Formula & Space group & Method & Remark & Result \\
\hline
SrNi$_4$Sb$_{12}$ & Im-3, #204 & DFT-r2SCAN & - & ε$_1$ at 633 nm 0.13; imaginary relative permittivity (2nk) at 633 nm 24 \\
KAsTeO$_6$ & P312, #149 & r2SCAN shifted to the HSE06 gap & - & ordinary refractive index at 589 nm 1.78; refractive index for 589 nm light polarised parallel to the c-axis 1.70 \\
IrNb$_3$S$_6$ & P6$_3$22, #182 & DFT-r2SCAN & - & ρλ product along the least favorable axis 69.8 ×10⁻¹⁶ Ω m² \\
Ca$_3$Pt$_8$Bi & R3m, #160 & DFT-r2SCAN & - & absorption cross section per unit volume of a small sphere in water from 400 to 700 nm 15 μm²/μm³; absorption cross section per unit volume of a small sphere in water from 700 to 1350 nm 5.4 μm²/μm³ \\
ZnAl$_2$Se$_2$S$_2$ & C2, #5 & DFT-r2SCAN & - & electron DOS effective mass 0.32 m_0; effective density of states in the conduction band at 300 K 4.5e+18 cm^-3; energy distance from the lowest conduction band to the next 0.22 eV; valence-band hole effective mass 1.1 m_0; m$_{dh}$* 2.4 m_0; N$_v$ at 300 K 9.1e+19 cm^-3 \\
Sc$_4$Ir$_3$Zn & I4/mmm, #139 & DFT-r2SCAN & - & Drude plasma frequency 3.68 eV; √⟨v_F²⟩ 4.62 ×10⁵ m/s; product of electrical resistivity ρ and carrier mean free path λ 18.1 ×10⁻¹⁶ Ω m²; min. plasma freq. 3.54 eV; ω$_p$,max 3.94 eV; resistivity–mean free path product along the best axis 15.7 ×10⁻¹⁶ Ω m² \\
tetragonal Ga$_{5}$CrHf & P4/mmm & DFT-r2SCAN & metallic, and in good metals electrons carry most of the heat & Pugh's ductility index (B/G) 1.88; speed of sound (longitudinal) 4.48 km s⁻¹; transverse elastic wave velocity v$_t$ 2.50 km s⁻¹; average speed of sound 2.78 km s⁻¹; Debye temp. 324 K; κ$_L$,min 0.81 W/m·K \\
MgHfPd$_3$ & Cm, #8 & DFT-r2SCAN & - & hafnium 5d occupation number per atom 2.9; centroid of the occupied Hf 5d PDOS (E$_F$ = 0) -2.70 eV; palladium 4d occupation number per atom 9.4; centroid of the occupied Pd 4d PDOS (E$_F$ = 0) -3.21 eV \\
PtAl$_4$B & I4$_1$/amd, #141 & DFT-r2SCAN & - & Pt 5d partial density of states at the Fermi level per eV per Pt atom 0.14; Al 3p partial density of states at the Fermi level per eV per Al atom 0.28; B 2p partial density of states at the Fermi level per eV per B atom 0.24 \\
AuRhS2 & R-3m & DFT-r2SCAN & - & Pugh's ductility index (B/G) 3.19; speed of sound (longitudinal) 4.55 km s⁻¹; transverse elastic wave velocity v$_t$ 2.14 km s⁻¹; average speed of sound 2.41 km s⁻¹; Debye temp. 269 K; κ$_L$,min 0.69 W/m·K \\
Mn3NbO8 & Cc & r2SCAN+U & - & volume per atom 11.2 Å³ per atom \\
C8H13ClN4O3 & C2 & r2SCAN+rVV10 & - & ΔE$_{hull}$ 147 meV atom⁻¹; cohesion energy 4.59 eV/atom; volumetric mass density 1.60 g cm⁻³ \\
Na6CaBr8 & Fm-3m & r2SCAN+rVV10 & - & ΔE$_{hull}$ 1 meV atom⁻¹; cohesion energy 3.29 eV/atom; volumetric mass density 3.30 g cm⁻³ \\
HgGa$_2$Cl$_8$ & C2/m, #12 & r2SCAN+SOC & - & r2SCAN-calculated gap including spin-orbit effects 3.13 eV \\
HfIr$_4$Zn$_2$Ga & P4/mmm, #123 & DFT-r2SCAN & - & Ga quadrupolar coupling constant C$_Q$ (absolute value) 0.814 MHz; highest nuclear quadrupole resonance frequency of gallium 0.407 MHz \\
ZnIrSbO6 & P42nm & DFT-HSE06 & - & largest sphere-integrated Ir moment magnitude 0.88 μ_B; largest sphere-integrated O moment magnitude 0.13 μ_B \\
SmTaO4 & C2/c & DFT-r2SCAN & - & ΔE(VB1–VB2) 0.17 eV \\
K$_6$GeBr$_8$ & R-3, #148 & r2SCAN+rVV10 & - & m$_h$ (∥ ab) 14 m_0; effective mass of holes in the c direction 20 m_0 \\
MgRuGa$_2$ & Cmcm, #63 & DFT-r2SCAN & - & formation energy -0.30 eV/atom \\
HfPd5 & Cmmm & DFT-r2SCAN & - & ρλ product along the least favorable axis 21.1 ×10⁻¹⁶ Ω m² \\
AuP$_2$O$_6$ & C2/c, #15 & DFT-r2SCAN & - & gold 5d occupation number per atom 9.2; barycentre of the filled part of the Au 5d band referenced to the valence band edge E$_v$ -3.04 eV; phosphorus 3p occupation number per atom 1.0; barycentre of the filled part of the P 3p band referenced to the valence band edge E$_v$ -7.01 eV; oxygen 2p occupation number per atom 4.8; barycentre of the filled part of the O 2p band referenced to the valence band edge E$_v$ -4.67 eV \\
La$_3$InTe$_2$ & Immm, #71 & r2SCAN+rVV10 & - & avg. Bader vol. (La) 25.5 Å^3; avg. Bader vol. (In) 44.1 Å^3; avg. Bader vol. (Te) 42.7 Å^3 \\
Ba$_4$TiRu$_3$O$_{12}$ & R-3m, #166 & DFT-r2SCAN & - & largest local spin moment inside an integration sphere 1.08 μ_B \\
Ag$_3$Au$_4$In & I4/mmm, #139 & DFT-r2SCAN & - & silver 4d occupation number per atom 9.9; centroid of the occupied Ag 4d PDOS (E$_F$ = 0) -4.74 eV; gold 5d occupation number per atom 9.7; centroid of the occupied Au 5d PDOS (E$_F$ = 0) -4.52 eV; indium 5s occupation number per atom 1.4; centroid of the occupied In 5s PDOS (E$_F$ = 0) -6.05 eV \\